{"compound": "BaSe2S", "space_group": "P21", "method": "r2SCAN meta-GGA", "density [g/cm³]": 4.93, "energy above competing phases [meV/atom]": 1, "cohesive energy [eV/atom]": 3.77}
{"compound": "Hg1 Mg4 S5", "space_group": "Cmc2₁", "system": "neutral vacant Mg site (Va_Mg)", "method": "r2SCAN meta-GGA", "change of the net moment by a vacancy [μB]": 0.00}
{"compound": "hexagonal GeSb₄Te₇", "experiment": "GeSb4Te7 (amorphous): optical gap = 0.5 eV (film, optical transmission)", "method": "r2SCAN+D4", "remark": "without spin-orbit coupling", "calculated band gap [eV]": 0.36}
{"compound": "Bi2 In2 Sr1", "space_group": "P6₃/mmc", "method": "r2SCAN+rVV10", "elongation of the equilibrium shape": 1.13, "flatness of the equilibrium shape": 1, "share of the equilibrium shape on its main form of face [%]": 36, "mean surface energy of the equilibrium shape [J/m²]": 0.599, "formation energy of a 5 nm particle [eV per atom]": -0.308, "sphericity of the equilibrium shape": 0.96}
{"compound": "Na2 O5 Os1", "space_group": "P2₁/c", "method": "r2SCAN meta-GGA", "density [g/cm³]": 5.16, "energy above competing phases [meV/atom]": -31, "cohesive energy [eV/atom]": 4.47}
{"compound": "Na5 Sn2", "space_group": "R3̄m", "method": "r2SCAN meta-GGA", "density [g/cm³]": 3.11, "energy above competing phases [meV/atom]": -1, "cohesive energy [eV/atom]": 1.94, "states at Fermi level [per eV per atom]": 0.25}
{"compound": "In3 Se4", "space_group": "R3̄m", "method": "r2SCAN meta-GGA", "shear modulus [GPa]": 15, "Young's modulus [GPa]": 39}
{"compound": "O1 Tl1 Zr3", "space_group": "Cmcm", "method": "r2SCAN meta-GGA", "shear modulus [GPa]": 47, "Young's modulus [GPa]": 125}
{"compound": "Sc31ZrAg32", "space_group": "Im-3m", "method": "r2SCAN meta-GGA", "density [g/cm³]": 6.42, "energy above competing phases [meV/atom]": 8, "cohesive energy [eV/atom]": 3.73, "states at Fermi level [per eV per atom]": 0.68}
{"compound": "KTP-type RbSnO(AsO₄)", "method": "HSE06 hybrid DFT", "calculated band gap [eV]": 4.21}
{"compound": "SrH(OH)", "space_group": "P21/m", "method": "HSE06 hybrid DFT", "calculated least direct gap [eV]": 4.51, "density [g/cm³]": 3.07, "energy above competing phases [meV/atom]": 11}
{"compound": "SiTe3", "space_group": "P21/c", "method": "HSE06 hybrid DFT", "calculated band gap [eV]": 1.64}
{"compound": "In2 O5 V1", "space_group": "Pna2₁", "method": "r2SCAN+U", "calculated band gap [eV]": 0.78}
{"compound": "S3 Sc2", "space_group": "Fddd", "experiment": "formation enthalpy = -1171.5 kJ/mol (298 K)", "method": "r2SCAN meta-GGA", "formation energy [eV/atom]": -2.20}
{"compound": "Ge3 Se4", "space_group": "P2₁2₁2₁", "system": "(011) surface", "method": "r2SCAN+rVV10", "surface energy [J/m2]": 0.27}
{"compound": "In1 Sb1 Se1", "space_group": "Pm", "method": "r2SCAN meta-GGA", "formation energy [eV/atom]": -0.45}